Compound; Symmetry; System; Method; Work function Φ [eV]
CsPt2P2; C2/m; (11-2) surface; DFT (r2SCAN); 3.67